Compound  Symmetry  System  Theory  Remark  Result  experiment
Ca1 Co1 N1  P42/mmc  (100) surface plane  DFT (r2SCAN)  -  surface energy 1.6 J m⁻²  -
Cr3AsN  I4/mcm  -  DFT (r2SCAN)  the magnetic order is undecided  maximum local moment m_max 2.56 μ_B; magnetic polarization J 0.21 T; unsigned degree of spin polarisation at E_F 13 %; energy of the lowest non-ferromagnetic order relative to the ferromagnetic state -255 meV per magnetic atom  -
Ca5Y3S8  R-3m  -  r²SCAN+rVV10  -  computed band-gap energy 0.0 eV  -
hexagonal ZrP  P63/mmc  -  DFT (r2SCAN)  -  theoretical density 5.42 g/cm^3; energy above the lowest-energy combination of other phases -266 meV atom⁻¹; cohesive energy of the solid 6.10 eV per atom; Fermi-level density of states 0.31 per eV per atom  density = 5.57 g/cm³ (β, X-ray)
CaB2C2  I4/mcm  -  DFT (r2SCAN)  -  ΔH_f -0.4 eV per atom  -
Hf3 O8 Sn1  P1  (001) surface plane  DFT (r2SCAN)  -  surface energy 1.5 J m⁻²  -
O6 Ru1 Sc1 Sr2  P-1  -  DFT (r2SCAN)  -  average volume per atom 13 Å³ per atom  -
Os1 Pr3 Si1  Fmmm  -  DFT (r2SCAN)  -  average volume per atom 26 Å³ per atom  -
As2 Ni4 Zr1  P42/mnm  (211) surface plane  DFT (r2SCAN)  -  surface energy 1.5 J m⁻²  -
Co2 Fe8 Ga1  C2/m  (010) surface plane  DFT (r2SCAN)  -  surface energy 2.4 J m⁻²  -
In1 O4 Ru1  P2/c  -  DFT (r2SCAN)  -  maximum local moment m_max 1.40 μ_B; magnetic polarization J 0.00 T; energy of the lowest non-ferromagnetic order relative to the ferromagnetic state -82 meV per magnetic atom  -
Ruddlesden-Popper Ba2ZrO4  I4/mmm  -  the RPA on formation and cohesion (on r²SCAN's orbitals)  -  cohesive energy in the random-phase approximation 6.16 eV per atom  -
Ca2MnPt2  Immm  -  DFT (r2SCAN)  -  ΔE = E(FM) − E(lowest order, noncollinear included) 37 meV per magnetic atom  -
γ-P3N5  Imm2  -  the RPA on formation and cohesion (on r²SCAN's orbitals)  -  compound formation energy from RPA total energies -0.18 eV per atom; cohesive energy in the random-phase approximation 4.42 eV per atom  P3N5 (phase not stated): formation enthalpy = -70.4 kcal/mol (from red P)
Ca1 N2 Sn1  P-4m2  no spin  DFT (r2SCAN)  -  K_0 115 GPa  -
Ca3ScAu4  Im-3m  -  DFT (r2SCAN)  -  ΔH_f -0.8 eV per atom  -